transition-state theory on HSE06-D3(BJ)//r2SCAN+rVV10 predicts that the reaction SiH3CH3(g) → SiH2CH3* + H* (dissociative adsorption) at the two atoms of one dimer (bare Si and bare Si) on otherwise Cl-passivated Si(001)-2×1 surface (A = 2.36 nm² per surface cell) (remark: r2SCAN+rVV10 missed its lab check on barriers) has a decadic logarithm of the rate per available site in 1/s, from the gas phase over the barrier, at 1 Torr and 800 °C of 4.3, a decadic logarithm of the rate per available site in 1/s, from the gas phase over the barrier, at 1 Torr and 1000 °C of 4.0, a log10 of the rate constant in s⁻¹ from the adsorbed state at 400 °C of 10.4, a log10 of the rate constant in s⁻¹ from the adsorbed state at 600 °C of 10.9, a log10 of the rate constant in s⁻¹ from the adsorbed state at 800 °C of 11.2 and a log10 of the rate constant in s⁻¹ from the adsorbed state at 1000 °C of 11.4.

transition-state theory on rev-vdW-DF2//r2SCAN+rVV10 gives the reaction O-H* + WF6 → O-WF5* + HF (first ligand exchange) on α-cristobalite SiO2(101) surface with a single-silanol density of 4.9 nm⁻² (A = 1.63 nm² per surface cell) (remark: r2SCAN+rVV10 missed its lab check on barriers) a decadic logarithm of the rate per available site in 1/s, from the gas phase over the barrier, at 1 Torr and 100 °C of -8.2, a decadic logarithm of the rate per available site in 1/s, from the gas phase over the barrier, at 1 Torr and 200 °C of -6.5, a decadic logarithm of the rate per available site in 1/s, from the gas phase over the barrier, at 1 Torr and 300 °C of -5.3, a decadic logarithm of the rate per available site in 1/s, from the gas phase over the barrier, at 1 Torr and 400 °C of -4.5, a log10 of the rate constant in s⁻¹ from the adsorbed state at 100 °C of 0.0 and a log10 of the rate constant in s⁻¹ from the adsorbed state at 200 °C of 2.2.